Calculated properties

* Cs2S3 (space group Cmc21), +1.8% shear strain between [010] and [001]: r²SCAN+rVV10 theoretical smallest direct gap 1.706 eV